Crystal; Symmetry; Functional; Result
Co1 Ga1 Ni6; P4/mmm; DFT (r2SCAN); "elastic constant C11 290 GPa; elastic constant C12 173 GPa; elastic constant C13 166 GPa; elastic constant C33 290 GPa; elastic constant C44 137 GPa; elastic constant C66 145 GPa"
Li1 O5 Si1 Ta1; P2_1/c; DFT (r2SCAN); "elastic constant C11 278 GPa; elastic constant C12 85.6 GPa; elastic constant C13 123 GPa; elastic constant C22 196 GPa; elastic constant C23 71.4 GPa; elastic constant C33 215 GPa"
Al8 Si1; I4/mmm; DFT (r2SCAN); "elastic constant C11 149 GPa; elastic constant C12 63.1 GPa; elastic constant C13 70.7 GPa; elastic constant C33 135 GPa; elastic constant C44 42.1 GPa; elastic constant C66 29.8 GPa"
Zr2B3; Cmcm; DFT (r2SCAN); "elastic constant C44 208 GPa; elastic constant C55 187 GPa; elastic constant C66 203 GPa"
Au1 Cs1 Se3; C2/c; r²SCAN+rVV10; elastic constant C46 5.9 GPa
Al3 Ca1 Ir2; Cmcm; DFT (r2SCAN); "elastic constant C11 113 GPa; elastic constant C12 81.7 GPa; elastic constant C13 52.7 GPa; elastic constant C22 195 GPa; elastic constant C23 84.8 GPa; elastic constant C33 306 GPa"
Ru2IrGa3; P4/mmm; DFT (r2SCAN); "elastic constant C11 363 GPa; elastic constant C12 174 GPa; elastic constant C13 170 GPa; elastic constant C33 362 GPa; elastic constant C44 109 GPa; elastic constant C66 117 GPa"
Rh5 V4 W1; Pmmm; DFT (r2SCAN); "elastic constant C44 131 GPa; elastic constant C55 40.7 GPa; elastic constant C66 140 GPa"
low-temperature clinopyroxene LiCrSi2O6; -; r²SCAN+U; elastic constant C46 10.6 GPa
Bi2 Mo1 O6; Pbca; DFT (r2SCAN); "elastic constant C44 30.2 GPa; elastic constant C55 70.0 GPa; elastic constant C66 98.4 GPa"
Ge3 Sn1; P-4m2; DFT (r2SCAN); "elastic constant C11 123 GPa; elastic constant C12 18.8 GPa; elastic constant C13 40.0 GPa; elastic constant C33 105 GPa; elastic constant C44 52.7 GPa; elastic constant C66 31.6 GPa"
PdPt6Cu; P4/mmm; DFT (r2SCAN); "elastic constant C11 323 GPa; elastic constant C12 215 GPa; elastic constant C13 210 GPa; elastic constant C33 323 GPa; elastic constant C44 97.2 GPa; elastic constant C66 100 GPa"
C32H28N4NiO8; P-1; r²SCAN+rVV10; "elastic constant C11 19.0 GPa; elastic constant C12 20.5 GPa; elastic constant C13 9.4 GPa; elastic constant C22 61.8 GPa; elastic constant C23 19.5 GPa; elastic constant C33 22.0 GPa"
Ca2Rh2GaSn3; Cm; DFT (r2SCAN); "elastic constant C11 99.1 GPa; elastic constant C12 46.2 GPa; elastic constant C13 41.9 GPa; elastic constant C22 148 GPa; elastic constant C23 81.2 GPa; elastic constant C33 108 GPa"
Y2CrO6; I-42m; DFT (r2SCAN); "elastic constant C11 180 GPa; elastic constant C12 108 GPa; elastic constant C13 104 GPa; elastic constant C33 210 GPa; elastic constant C44 8.3 GPa; elastic constant C66 76.4 GPa"
Ca2 Pt4 Si3 Sn1; P-4m2; DFT (r2SCAN); "elastic constant C11 181 GPa; elastic constant C12 75.4 GPa; elastic constant C13 120 GPa; elastic constant C33 200 GPa; elastic constant C44 48.4 GPa; elastic constant C66 15.8 GPa"
MgHf2In; P4/mmm; DFT (r2SCAN); "elastic constant C11 141 GPa; elastic constant C12 67.3 GPa; elastic constant C13 71.1 GPa; elastic constant C33 125 GPa; elastic constant C44 80.2 GPa; elastic constant C66 36.7 GPa"
Ag1 Ga1 O5 Se1; C2/c; DFT (r2SCAN); "elastic constant C44 17.3 GPa; elastic constant C55 50.3 GPa; elastic constant C66 17.5 GPa; elastic constant C15 3.5 GPa; elastic constant C25 -5.9 GPa; elastic constant C35 -28.1 GPa"
TiB; Cmcm; DFT (r2SCAN); "elastic constant C44 196 GPa; elastic constant C55 241 GPa; elastic constant C66 197 GPa"
F6 Pt1 Ti1; C2/m; r²SCAN+rVV10; "elastic constant C11 34.7 GPa; elastic constant C12 28.9 GPa; elastic constant C13 27.5 GPa; elastic constant C22 122 GPa; elastic constant C23 40.6 GPa; elastic constant C33 48.8 GPa"
Au4 Mg1 Zn2; I4/mmm; DFT (r2SCAN); "elastic constant C11 97.7 GPa; elastic constant C12 97.7 GPa; elastic constant C13 103 GPa; elastic constant C33 164 GPa; elastic constant C44 39.9 GPa; elastic constant C66 53.6 GPa"
rock-salt LaAs; Fm-3m; r²SCAN+rVV10; "elastic constant C11 167 GPa; elastic constant C12 24.6 GPa; elastic constant C44 32.8 GPa"
Fe1 Ga1 Nb1; Imma; DFT (r2SCAN); "elastic constant C11 340 GPa; elastic constant C12 83.9 GPa; elastic constant C13 78.9 GPa; elastic constant C22 302 GPa; elastic constant C23 110 GPa; elastic constant C33 278 GPa"
In2 Nb1 Ti3; Cmmm; DFT (r2SCAN); "elastic constant C11 205 GPa; elastic constant C12 49.0 GPa; elastic constant C13 92.0 GPa; elastic constant C22 214 GPa; elastic constant C23 93.9 GPa; elastic constant C33 164 GPa"
BaIn2CrF8; P-1; r²SCAN+U; "elastic constant C24 12.2 GPa; elastic constant C25 -4.7 GPa; elastic constant C26 -5.0 GPa; elastic constant C34 6.7 GPa; elastic constant C35 -12.6 GPa; elastic constant C36 -13.0 GPa"
Hf1 Zn4 Zr3; P4/mmm; DFT (r2SCAN); "elastic constant C11 156 GPa; elastic constant C12 98.3 GPa; elastic constant C13 98.6 GPa; elastic constant C33 156 GPa; elastic constant C44 81.1 GPa; elastic constant C66 80.9 GPa"
CrTi3S6; P-31c; DFT (r2SCAN); "elastic constant C11 160 GPa; elastic constant C12 33.4 GPa; elastic constant C13 27.7 GPa; elastic constant C33 101 GPa; elastic constant C44 51.2 GPa; elastic constant C15 4.1 GPa"
ordered spinel Li2MgMn3O8; -; r²SCAN+U; "elastic constant C11 210 GPa; elastic constant C12 93.8 GPa; elastic constant C44 96.1 GPa"
NiPd3; Pnnm; DFT (r2SCAN); "elastic constant C11 273 GPa; elastic constant C12 117 GPa; elastic constant C13 142 GPa; elastic constant C22 292 GPa; elastic constant C23 128 GPa; elastic constant C33 271 GPa"
Ag1 Mn2 Zr3; P4/mmm; DFT (r2SCAN); "elastic constant C11 147 GPa; elastic constant C12 38.0 GPa; elastic constant C13 80.9 GPa; elastic constant C33 110 GPa; elastic constant C44 61.9 GPa; elastic constant C66 31.1 GPa"
Ca2AgRuO6; R3; DFT (r2SCAN); elastic constant C15 4.6 GPa
Sc3S4; C2/m; DFT (r2SCAN); "elastic constant C11 117 GPa; elastic constant C12 43.9 GPa; elastic constant C13 38.7 GPa; elastic constant C22 155 GPa; elastic constant C23 28.5 GPa; elastic constant C33 148 GPa"